Relaxed structures from a DFT study of a Ga vacancy near the interface of Al2SiO5 on GaN(0001)

They can include metastable forms and reference structures, such as a clean host or a free molecule. Learned potentials proposed many of the starting structures, and made any amorphous part.

A periodic cell (Al30Ga74H4N75O76Si15, charge +3, net moment 2 μB), relaxed in r2SCAN:
274
Lattice="11.4785 0 0 -0.4415 11.47 0 0.5053 -0.5656 23.5528" pbc="T T T"
N 3.598 0.924 0.033
N 4.983 6.284 0.003
N 1.001 10.141 0.042
N 0.476 1.667 0.06
N 2.705 3.967 0.091
N 8.083 5.558 0.096
N 10.286 7.852 0.064
N 7.247 8.615 0.064
N 9.391 10.876 0.085
Ga 8.465 0.724 0.495
Ga 5.393 1.49 0.495
Ga 7.583 3.736 0.549
Ga 3.646 7.54 0.533
Ga 10.696 3.007 0.64
Ga 4.514 4.517 0.582
Ga 1.421 5.297 0.615
Ga 9.892 6.01 0.597
Ga 6.71 6.835 0.628
Ga 0.588 8.34 0.646
Ga 5.854 9.842 0.56
Ga 2.823 10.556 0.579
Ga 2.252 2.191 0.675
Ga 8.952 9.087 0.723
Ga -0.32 11.384 0.714
N 8.488 0.69 2.491
N 5.413 1.442 2.491
N 7.619 3.742 2.531
N 3.633 7.568 2.547
N 5.862 9.884 2.54
N 2.307 2.188 2.61
N 10.709 2.982 2.599
N 4.524 4.499 2.578
N 1.44 5.301 2.575
N 9.849 6.045 2.572
N 6.743 6.815 2.6
N 0.578 8.34 2.59
N 8.966 9.104 2.648
N 2.771 10.62 2.557
N -0.327 11.381 2.643
Ga 5.857 3.222 3.137
Ga 4.963 6.299 3.145
Ga 6.736 0.187 3.159
Ga 3.656 0.924 3.177
Ga 0.545 1.702 3.238
Ga 8.936 2.466 3.16
Ga 2.746 3.993 3.159
Ga 11.162 4.769 3.198
Ga 8.076 5.53 3.155
Ga 1.894 7.065 3.209
Ga 10.296 7.822 3.219
Ga 7.176 8.605 3.188
Ga 4.094 9.35 3.161
Ga 1.022 10.118 3.229
Ga 9.37 10.903 3.213
N 6.749 0.179 5.145
N 8.96 2.467 5.143
N 5.869 3.221 5.137
N 2.732 3.98 5.137
N 8.091 5.53 5.139
N 3.653 0.931 5.158
N 0.563 1.699 5.201
N 11.177 4.764 5.16
N 4.974 6.301 5.152
N 1.888 7.066 5.171
N 10.299 7.839 5.185
N 7.183 8.604 5.164
N 4.094 9.365 5.152
N 1.016 10.126 5.199
N 9.386 10.898 5.172
Ga 4.499 4.493 5.635
Ga 5.41 1.43 5.734
Ga 7.649 3.748 5.714
Ga 6.764 6.808 5.701
Ga 3.643 7.591 5.742
Ga 11.593 -0.084 5.808
Ga 8.513 0.694 5.783
Ga 2.332 2.197 5.798
Ga 10.726 2.989 5.78
Ga 1.453 5.287 5.785
Ga 9.867 6.044 5.753
Ga 0.588 8.345 5.821
Ga 8.956 9.11 5.771
Ga 5.851 9.868 5.778
Ga 2.778 10.628 5.82
N 4.488 4.483 7.622
N 5.407 1.458 7.746
N 7.641 3.756 7.738
N 9.893 6.043 7.707
N 6.762 6.789 7.723
N 3.672 7.561 7.746
N 8.951 9.1 7.746
N 11.581 -0.084 7.784
N 8.523 0.701 7.752
N 2.35 2.184 7.799
N 10.74 3.002 7.753
N 1.482 5.309 7.757
N 0.622 8.352 7.796
N 5.847 9.873 7.759
N 2.79 10.622 7.817
Ga 4.977 6.256 8.035
Ga 5.846 3.252 8.06
Ga 6.752 0.203 8.341
Ga 2.761 3.998 8.342
Ga 8.144 5.553 8.29
Ga 10.309 7.835 8.321
Ga 7.181 8.595 8.324
Ga 0.554 1.698 8.388
Ga 8.987 2.478 8.353
Ga 11.213 4.78 8.379
Ga 4.098 9.314 8.431
Ga 1.002 10.153 8.427
Ga 9.376 10.873 8.409
Ga 3.685 0.922 8.459
Ga 1.94 7.07 8.466
N 5.839 4.236 10.161
N 5.487 5.348 10.16
N 8.261 5.605 10.231
N 6.773 0.207 10.258
N 8.997 2.515 10.327
N 2.587 3.966 10.29
N 10.313 7.851 10.255
N 7.146 8.547 10.297
N 0.539 1.694 10.354
N 11.282 4.792 10.351
N 1.979 7.132 10.435
N 4.095 9.288 10.391
N 0.954 10.199 10.437
N 9.319 10.863 10.409
N 3.717 0.893 10.492
Ga 7.888 3.907 10.946
Ga 9.99 6.099 10.908
Ga 0.537 8.369 10.896
Ga 5.876 9.836 10.867
Ga 8.481 0.743 10.964
Ga 2.325 2.184 10.953
Ga 10.793 3.035 10.995
Ga 6.986 6.805 10.96
Ga 8.959 9.041 11.002
Ga 2.736 10.592 11.036
Ga 11.489 -0.039 11.059
Ga 1.548 5.376 11.102
Ga 5.423 0.848 11.424
Ga 3.284 8.028 11.676
H 8.944 8.505 12.439
O 5.725 10.682 12.537
O 5.534 2.06 12.737
O 7.655 3.911 12.723
O 9.796 5.747 12.746
O 6.76 6.362 12.659
O 0.81 8.208 12.684
O 8.324 1.144 12.814
O 2.133 2.141 12.768
O 3.138 9.852 12.754
O 11.042 0.391 12.888
O 11.031 3.174 12.908
O 1.183 5.442 12.962
O 3.945 4.105 13.114
O 3.54 7.047 13.14
Al 7.16 2.371 13.441
Al 0.557 1.791 13.542
Al 3.808 2.326 13.591
Al 11.105 4.837 13.552
Al 8.19 5.52 13.591
O 8.016 10.121 13.812
Al 9.462 0.199 13.864
O 3.678 0.629 14.029
Si 6.337 10.178 13.981
Al 2.178 6.463 14.052
Si 0.459 8.781 14.145
Al 6.178 7.031 14.237
O 5.793 8.693 14.218
Si 2.845 10.585 14.237
O 10.395 8.892 14.425
O 1.264 10.17 14.386
Si 4.238 4.632 14.596
O 7.974 7.087 14.603
Al 8.728 8.68 14.777
O 8.766 4.51 14.902
O 5.508 5.559 14.881
O 7.099 2.41 15.106
O 1.073 7.508 15.062
O 6.451 -0.3 15.162
O 0.846 1.729 15.191
O 4.062 3.092 15.283
O 11.197 5.217 15.321
O 2.941 5.412 15.317
O 9.713 0.771 15.433
O 3.499 10.238 15.743
Si 9.763 4.734 16.085
O 8.473 9.368 16.294
Al 11.525 6.75 16.492
Al 1.063 0.846 16.596
Si 6.677 2.444 16.613
Al 5.624 -0.367 16.679
O 5.335 1.496 16.911
Al 3.657 2.411 16.931
O 10.1 3.349 16.897
O 0.73 10.589 16.852
Al 9.495 1.336 17.012
O 9.672 6.108 16.979
O 1.766 3.476 17.146
O 2.73 0.936 17.204
O 6.591 3.904 17.234
Al 2.744 5.024 17.153
O 11.079 8.196 17.345
Al 2.627 10.583 17.309
O 7.795 1.621 17.536
O 1.411 6.198 17.486
O 6.668 6.798 17.735
Al 11.68 3.227 17.814
O 3.852 6.597 17.776
Si 8.109 9.731 17.776
O 6.494 10.159 17.756
O 11.304 1.38 17.904
O 4.017 3.889 17.888
Si 0.346 9.436 17.95
O 9.365 -0.276 18.196
Al 8.39 6.734 18.239
O 1.977 9.043 18.155
O 4.164 10.747 18.163
Al 2.378 7.346 18.501
Si 5.3 6.911 18.568
Al 5.607 4.109 18.654
O 8.452 8.465 18.723
O 11.277 4.125 19.242
Al 5.407 10.083 19.23
O 11.224 10.186 19.209
Al 10.724 0.13 19.276
O 8.77 5.311 19.288
O 4.955 8.32 19.313
Al 7.541 1.716 19.4
O 9.148 2.546 19.485
O 5.415 5.607 19.597
O 6.219 2.818 19.663
Si 9.706 4.104 19.721
O 7.074 0.069 19.941
O 2.052 6.984 20.103
O 10.671 0.894 20.916
O 5.337 10.047 21.098
O 1.743 -0.37 21.294
O 1.411 2.57 21.298
O 10.069 3.82 21.342
O 2.327 4.731 21.314
O 9.381 7.328 21.289
O 8.038 9.87 21.334
O 7.649 1.922 21.372
O 4.614 2.604 21.429
O 6.363 7.507 21.365
O 2.938 9.053 21.372
Si 6.243 2.92 21.534
Al 0.443 4.234 21.546
O 6.711 4.463 21.528
Al 5.694 5.875 21.528
O 0.24 6.011 21.47
Si 2.445 6.353 21.522
O 4.071 6.678 21.524
Al 4.617 8.443 21.529
O 0.234 8.651 21.456
Si 6.751 10.818 21.476
Al 9.424 2.129 21.555
Al 7.933 8.158 21.716
Al 0.831 0.991 21.753
Al 3.049 3.205 21.789
Si 1.523 9.595 21.811
Si 10.867 7.32 21.85
H 4.059 0.36 22.564
H 8.549 5 22.628
H 9.906 10.232 22.619
N 7.185 -0.345 23.265
N 6.322 2.69 23.443
N 2.321 6.524 23.381
N 9.471 1.931 23.45
N 11.699 4.168 23.51
N 4.638 8.74 23.506

A periodic cell (Al30Ga74H4N75O76Si15, charge +1), relaxed in r2SCAN:
274
Lattice="11.4785 0 0 -0.4415 11.47 0 0.5053 -0.5656 23.5528" pbc="T T T"
N 3.59 0.928 0.021
N 7.243 8.615 0.033
N 0.997 10.142 0.03
N 0.47 1.67 0.052
N 2.696 3.969 0.071
N 8.075 5.56 0.079
N 10.287 7.852 0.056
N 9.386 10.878 0.071
Ga 8.462 0.729 0.493
Ga 5.386 1.493 0.494
Ga 7.573 3.738 0.544
Ga 3.632 7.545 0.518
Ga 5.851 9.84 0.546
Ga 10.688 3.013 0.631
Ga 4.502 4.515 0.574
Ga 1.413 5.296 0.611
Ga 9.884 6.007 0.592
Ga 6.706 6.839 0.612
Ga 0.587 8.34 0.644
Ga 2.819 10.559 0.571
Ga 2.244 2.197 0.673
Ga 8.943 9.088 0.71
Ga -0.328 11.386 0.706
N 8.477 0.69 2.476
N 5.401 1.447 2.475
N 7.603 3.743 2.512
N 4.512 4.502 2.547
N 3.621 7.564 2.52
N 5.852 9.883 2.517
N 2.761 10.619 2.539
N 2.296 2.195 2.6
N 10.695 2.984 2.582
N 1.43 5.296 2.567
N 9.834 6.043 2.556
N 6.727 6.816 2.574
N 0.566 8.338 2.578
N 8.952 9.104 2.63
N -0.341 11.382 2.627
Ga 5.837 3.23 3.147
Ga 6.721 0.189 3.156
Ga 3.646 0.925 3.176
Ga 0.532 1.705 3.235
Ga 8.918 2.469 3.16
Ga 2.75 3.998 3.177
Ga 11.147 4.769 3.199
Ga 8.055 5.531 3.16
Ga 4.95 6.293 3.153
Ga 1.885 7.063 3.211
Ga 10.279 7.819 3.218
Ga 7.162 8.602 3.19
Ga 4.085 9.346 3.157
Ga 1.009 10.118 3.223
Ga 9.356 10.902 3.215
N 6.728 0.181 5.12
N 3.633 0.929 5.134
N 8.934 2.464 5.12
N 5.84 3.231 5.11
N 2.747 3.99 5.139
N 11.15 4.761 5.148
N 8.059 5.53 5.119
N 4.953 6.294 5.117
N 7.162 8.599 5.145
N 4.078 9.355 5.125
N 0.542 1.699 5.184
N 1.87 7.066 5.156
N 10.273 7.832 5.169
N 0.993 10.124 5.174
N 9.369 10.895 5.163
Ga 5.392 1.45 5.749
Ga 7.61 3.743 5.736
Ga 4.515 4.511 5.742
Ga 6.721 6.804 5.741
Ga 11.577 -0.085 5.818
Ga 8.486 0.694 5.787
Ga 2.316 2.207 5.792
Ga 10.694 2.982 5.781
Ga 1.437 5.277 5.776
Ga 9.826 6.039 5.765
Ga 3.641 7.574 5.766
Ga 0.561 8.345 5.816
Ga 8.93 9.105 5.782
Ga 5.832 9.87 5.778
Ga 2.759 10.621 5.805
N 8.495 0.694 7.74
N 5.38 1.448 7.691
N 10.705 2.983 7.734
N 7.623 3.741 7.684
N 4.513 4.511 7.708
N 1.444 5.282 7.72
N 9.843 6.036 7.709
N 6.724 6.799 7.689
N 3.637 7.569 7.707
N 8.932 9.099 7.736
N 5.828 9.867 7.736
N 11.568 -0.091 7.781
N 2.314 2.197 7.757
N 0.573 8.357 7.771
N 2.754 10.612 7.769
Ga 6.715 0.199 8.344
Ga 5.843 3.234 8.313
Ga 8.064 5.533 8.298
Ga 10.274 7.825 8.347
Ga 3.645 0.919 8.403
Ga 0.531 1.699 8.392
Ga 8.942 2.48 8.374
Ga 2.758 4.001 8.384
Ga 11.169 4.763 8.364
Ga 4.953 6.294 8.354
Ga 1.894 7.055 8.391
Ga 7.159 8.58 8.354
Ga 4.07 9.321 8.419
Ga 9.351 10.873 8.418
Ga 0.993 10.144 8.458
N 5.97 3.118 10.186
N 8.085 5.552 10.227
N 4.975 6.481 10.243
N 6.696 0.229 10.271
N 0.49 1.686 10.348
N 8.961 2.498 10.334
N 2.564 3.956 10.281
N 11.184 4.768 10.316
N 1.889 7.059 10.325
N 10.293 7.817 10.277
N 7.148 8.576 10.295
N 3.634 0.9 10.369
N 4.062 9.287 10.372
N 9.299 10.864 10.395
N 0.973 10.184 10.459
Ga 2.293 2.194 10.916
Ga 7.587 3.815 10.878
Ga 9.838 6.056 10.872
Ga 6.722 6.763 10.911
Ga 0.562 8.339 10.919
Ga 5.827 9.871 10.905
Ga 8.428 0.725 10.97
Ga 5.363 1.49 10.979
Ga 10.714 3.018 10.994
Ga 1.471 5.319 11.026
Ga 8.915 9.027 11.006
Ga 11.478 -0.065 11.058
Ga 2.791 10.587 11.132
Ga 3.607 7.487 11.168
H 9.048 8.679 12.488
O 6.025 10.312 12.611
O 2.19 2.005 12.744
O 7.581 3.827 12.713
O 9.79 5.679 12.706
O 6.856 6.42 12.683
O 0.844 8.248 12.702
O 8.322 1.076 12.834
O 5.438 1.81 12.815
O 11.058 0.363 12.904
O 11.1 3.163 12.89
O 1.186 5.466 12.904
O 3.538 7.14 12.946
O 3.304 10.427 12.879
O 3.977 4.062 13.1
Al 7.083 2.263 13.421
Al 0.592 1.76 13.532
Al 11.129 4.837 13.518
Al 8.189 5.423 13.53
Al 3.828 2.302 13.64
Al 9.479 0.173 13.889
Al 2.235 6.545 13.903
O 8.143 10.064 14.027
Si 6.451 10.052 14.11
Si 0.547 8.801 14.17
Al 6.324 7.013 14.297
O 1.328 10.188 14.445
Si 2.858 10.8 14.377
O 3.439 0.896 14.637
Si 4.281 4.668 14.551
O 8.108 7.006 14.642
O 5.932 8.629 14.639
O 10.502 8.812 14.559
O 8.801 4.455 14.876
O 5.564 5.559 14.859
Al 8.832 8.599 14.883
O 7.109 2.399 15.095
O 1.194 7.523 15.053
O 6.481 -0.295 15.163
O 0.76 1.744 15.208
O 2.974 5.474 15.223
O 4.148 3.194 15.323
O 11.201 5.262 15.292
O 9.71 0.763 15.46
O 3.551 10.285 15.841
Si 9.771 4.766 16.059
Al 0.115 6.778 16.419
O 8.597 9.21 16.446
Al 1.095 0.886 16.609
Si 6.685 2.44 16.593
Al 5.616 -0.398 16.655
O 5.358 1.482 16.917
Al 3.707 2.377 16.872
O 10.102 3.395 16.918
O 0.76 10.624 16.887
Al 9.511 1.373 17.011
Al 2.754 5.013 17.047
O 9.675 6.125 16.975
O 1.727 3.513 17.067
O 6.581 3.895 17.233
O 2.713 0.988 17.349
O 1.448 6.195 17.447
O 11.156 8.173 17.375
Al 2.653 10.639 17.39
O 7.812 1.643 17.544
O 3.887 6.616 17.737
O 6.697 6.808 17.737
Al 11.683 3.263 17.8
O 6.524 10.134 17.771
O 11.297 1.405 17.916
O 3.981 3.87 17.882
Si 8.136 9.705 17.854
Si 0.382 9.446 17.956
O 9.362 -0.278 18.239
Al 8.419 6.754 18.23
O 2.013 9.067 18.184
O 4.202 10.784 18.22
Si 5.317 6.92 18.54
Al 2.4 7.344 18.453
Al 5.571 4.096 18.627
O 8.428 8.455 18.86
Al 5.439 10.082 19.231
O 11.232 10.188 19.213
Al 10.743 0.142 19.265
O 11.301 4.122 19.273
O 8.789 5.328 19.294
O 4.969 8.315 19.324
Al 7.542 1.727 19.387
O 9.149 2.562 19.505
O 5.412 5.606 19.574
O 6.219 2.833 19.666
Si 9.716 4.117 19.718
O 7.088 0.082 19.956
O 2.075 6.987 20.065
O 10.672 0.902 20.913
O 5.355 10.04 21.097
O 1.744 -0.363 21.291
O 1.409 2.567 21.288
O 10.069 3.843 21.345
O 2.332 4.725 21.287
O 9.395 7.301 21.295
O 8.05 9.876 21.345
O 7.645 1.942 21.373
O 4.604 2.584 21.418
O 6.364 7.499 21.354
O 0.234 8.656 21.446
O 2.936 9.061 21.357
Al 9.421 2.145 21.54
Si 6.23 2.913 21.521
Al 0.447 4.232 21.512
O 6.676 4.469 21.531
Al 5.672 5.882 21.471
O 0.297 6.033 21.468
Si 2.413 6.35 21.496
O 4.054 6.677 21.513
Al 4.611 8.443 21.5
Si 6.76 10.821 21.48
Al 0.825 0.994 21.749
Al 7.943 8.154 21.673
Al 3.044 3.2 21.773
Si 1.522 9.601 21.802
Si 10.881 7.323 21.85
H 4.05 0.369 22.552
H 8.547 5.004 22.611
H 9.893 10.24 22.604
N 7.182 -0.339 23.26
N 9.464 1.936 23.436
N 6.31 2.694 23.429
N 2.316 6.524 23.366
N 11.695 4.172 23.489
N 5.48 5.719 23.545
N 4.633 8.741 23.485

A periodic cell (Al30Ga74H4N75O76Si15, charge +1), relaxed in r2SCAN:
274
Lattice="11.4785 0 0 -0.4415 11.47 0 0.5053 -0.5656 23.5528" pbc="T T T"
N 3.588 0.913 0.023
N 0.994 10.134 0.035
N 0.464 1.657 0.051
N 2.69 3.959 0.076
N 8.069 5.55 0.087
N 10.277 7.845 0.059
N 7.237 8.606 0.062
N 9.38 10.866 0.085
Ga 8.456 0.716 0.507
Ga 5.383 1.48 0.497
Ga 7.571 3.727 0.549
Ga 3.636 7.532 0.53
Ga 10.684 3.001 0.636
Ga 4.5 4.508 0.575
Ga 1.406 5.289 0.608
Ga 9.878 5.998 0.595
Ga 6.697 6.824 0.629
Ga 0.581 8.33 0.647
Ga 5.844 9.832 0.569
Ga 2.815 10.547 0.585
Ga 2.241 2.181 0.668
Ga 8.94 9.077 0.73
Ga -0.331 11.375 0.714
N 8.47 0.677 2.493
N 5.397 1.428 2.479
N 7.603 3.73 2.517
N 3.616 7.555 2.53
N 5.845 9.871 2.541
N 2.29 2.17 2.595
N 10.691 2.968 2.586
N 4.507 4.486 2.552
N 1.422 5.29 2.561
N 9.83 6.032 2.561
N 6.727 6.802 2.587
N 0.564 8.326 2.585
N 8.948 9.091 2.648
N 2.758 10.605 2.555
N -0.346 11.367 2.636
Ga 5.838 3.211 3.138
Ga 4.946 6.282 3.148
Ga 6.715 0.175 3.174
Ga 3.643 0.912 3.186
Ga 0.529 1.69 3.24
Ga 8.916 2.457 3.171
Ga 2.731 3.978 3.155
Ga 11.144 4.755 3.198
Ga 8.054 5.516 3.165
Ga 1.883 7.05 3.216
Ga 10.278 7.806 3.223
Ga 7.157 8.586 3.202
Ga 4.077 9.33 3.175
Ga 1.006 10.106 3.234
Ga 9.352 10.889 3.225
N 6.72 0.166 5.15
N 8.93 2.45 5.139
N 5.846 3.206 5.103
N 2.71 3.957 5.105
N 11.149 4.743 5.145
N 8.063 5.512 5.131
N 4.952 6.28 5.117
N 3.638 0.913 5.153
N 0.537 1.681 5.19
N 1.876 7.048 5.169
N 10.276 7.821 5.177
N 7.157 8.583 5.166
N 4.072 9.336 5.154
N 0.995 10.111 5.192
N 9.362 10.879 5.175
Ga 7.607 3.729 5.741
Ga 4.477 4.475 5.653
Ga 6.724 6.779 5.731
Ga 11.571 -0.098 5.821
Ga 8.485 0.679 5.796
Ga 5.39 1.44 5.765
Ga 2.311 2.184 5.806
Ga 10.698 2.969 5.788
Ga 1.433 5.255 5.78
Ga 9.839 6.022 5.757
Ga 3.642 7.551 5.773
Ga 0.567 8.326 5.818
Ga 8.929 9.088 5.786
Ga 5.827 9.851 5.793
Ga 2.762 10.61 5.824
N 4.43 4.451 7.567
N 10.705 2.971 7.747
N 7.604 3.737 7.723
N 1.443 5.27 7.72
N 9.871 6.027 7.699
N 6.725 6.761 7.709
N 11.552 -0.108 7.788
N 8.49 0.678 7.758
N 5.385 1.465 7.751
N 2.314 2.147 7.77
N 3.666 7.521 7.762
N 0.591 8.338 7.781
N 8.921 9.076 7.753
N 5.816 9.853 7.769
N 2.769 10.594 7.807
Ga 5.772 3.279 8.204
Ga 4.938 6.164 8.19
Ga 6.709 0.195 8.349
Ga 8.12 5.533 8.297
Ga 10.284 7.812 8.332
Ga 7.145 8.552 8.335
Ga 0.535 1.682 8.406
Ga 8.943 2.469 8.362
Ga 2.727 3.964 8.409
Ga 11.187 4.751 8.379
Ga 1.902 7.022 8.402
Ga 4.065 9.286 8.437
Ga 0.983 10.135 8.431
Ga 9.344 10.853 8.423
Ga 3.658 0.909 8.454
N 5.937 4.246 10.003
N 5.579 5.434 9.998
N 8.273 5.595 10.232
N 6.724 0.181 10.265
N 8.939 2.502 10.331
N 2.723 3.95 10.281
N 11.234 4.762 10.336
N 10.302 7.834 10.27
N 7.112 8.493 10.301
N 3.676 0.858 10.446
N 0.513 1.667 10.364
N 1.908 7.042 10.354
N 4.054 9.253 10.428
N 0.932 10.169 10.432
N 9.281 10.837 10.421
Ga 2.344 2.253 10.908
Ga 7.752 3.899 10.901
Ga 9.972 6.064 10.896
Ga 6.882 6.703 10.919
Ga 0.532 8.333 10.887
Ga 5.867 9.792 10.889
Ga 11.465 -0.053 11.046
Ga 8.44 0.728 10.96
Ga 10.75 3.013 10.975
Ga 1.572 5.218 10.996
Ga 8.913 8.999 11.003
Ga 2.689 10.586 11.094
Ga 5.347 0.824 11.401
Ga 3.304 7.792 11.418
H 8.919 8.503 12.451
O 5.858 10.617 12.541
O 7.641 3.89 12.716
O 9.831 5.731 12.75
O 6.822 6.384 12.683
O 0.993 8.323 12.655
O 8.321 1.141 12.818
O 5.474 1.959 12.798
O 2.203 2.084 12.753
O 3.266 10.425 12.846
O 11.066 0.389 12.896
O 11.086 3.174 12.895
O 1.225 5.467 12.902
O 3.572 7.141 13.042
O 4.005 4.157 13.169
Al 7.136 2.354 13.428
Al 0.606 1.788 13.523
Al 11.171 4.845 13.509
Al 8.224 5.499 13.559
Al 3.808 2.401 13.652
Al 9.488 0.23 13.856
O 8.089 10.136 13.855
Al 2.232 6.498 13.961
Si 6.408 10.173 14.007
Si 0.565 8.828 14.125
Al 6.301 7.068 14.261
O 5.87 8.707 14.34
O 10.489 8.905 14.364
Si 2.865 10.824 14.367
O 1.345 10.201 14.462
O 3.521 0.915 14.565
Si 4.306 4.718 14.633
O 8.084 7.102 14.607
Al 8.828 8.695 14.761
O 8.735 4.527 14.93
O 5.557 5.654 14.932
O 1.132 7.517 15.013
O 7.1 2.436 15.099
O 6.478 -0.268 15.15
O 0.802 1.751 15.195
O 11.199 5.247 15.287
O 2.973 5.492 15.294
O 9.693 0.804 15.43
O 4.157 3.223 15.362
O 3.56 10.311 15.829
Si 9.774 4.771 16.067
O 8.57 9.364 16.296
Al 0.091 6.78 16.43
Al 1.117 0.938 16.623
Si 6.696 2.461 16.605
Al 5.628 -0.38 16.658
O 5.376 1.492 16.921
Al 3.749 2.397 16.912
O 10.096 3.399 16.915
O 0.783 10.673 16.893
Al 9.514 1.369 17.003
O 9.707 6.138 16.98
O 1.703 3.54 17.108
Al 2.736 5.027 17.118
O 6.566 3.911 17.247
O 2.745 1.013 17.337
O 11.135 8.247 17.265
Al 2.661 10.655 17.389
O 7.819 1.653 17.538
O 1.428 6.233 17.466
O 6.692 6.811 17.737
O 6.524 10.145 17.73
Al 11.66 3.276 17.831
O 3.871 6.606 17.774
Si 8.146 9.738 17.758
O 11.303 1.42 17.917
O 3.977 3.876 17.925
Si 0.377 9.473 17.925
O 9.374 -0.258 18.19
Al 8.416 6.75 18.222
O 2.002 9.075 18.17
O 4.21 10.788 18.215
Al 2.395 7.364 18.486
Si 5.319 6.914 18.559
Al 5.578 4.098 18.664
O 8.48 8.477 18.719
Al 5.457 10.083 19.225
O 11.216 10.182 19.192
Al 10.736 0.142 19.259
O 11.278 4.131 19.296
O 8.777 5.329 19.285
O 4.979 8.325 19.308
Al 7.541 1.713 19.392
O 9.139 2.561 19.503
O 5.424 5.608 19.591
O 6.21 2.803 19.662
Si 9.692 4.117 19.739
O 7.105 0.053 19.935
O 2.05 6.988 20.087
O 10.664 0.895 20.907
O 5.351 10.045 21.096
O 1.731 -0.375 21.286
O 1.401 2.564 21.288
O 2.32 4.728 21.293
O 9.377 7.323 21.288
O 8.044 9.86 21.343
O 7.637 1.907 21.369
O 4.6 2.602 21.418
O 10.041 3.829 21.36
O 6.361 7.5 21.362
O 2.937 9.06 21.362
Si 6.232 2.91 21.532
Al 0.43 4.232 21.52
O 6.701 4.453 21.517
Al 5.687 5.87 21.524
O 0.24 6.014 21.461
Si 2.437 6.35 21.506
O 4.063 6.679 21.506
Al 4.615 8.445 21.522
O 0.23 8.648 21.451
Si 6.762 10.814 21.482
Al 9.411 2.128 21.553
Al 0.821 0.987 21.749
Al 7.928 8.149 21.723
Al 3.035 3.202 21.779
Si 1.518 9.592 21.808
Si 10.863 7.318 21.851
H 4.051 0.343 22.554
H 8.536 4.989 22.62
H 9.887 10.224 22.618
N 7.182 -0.352 23.265
N 9.459 1.92 23.443
N 6.309 2.68 23.43
N 2.312 6.519 23.365
N 11.687 4.161 23.493
N 5.476 5.71 23.537
N 4.631 8.734 23.496
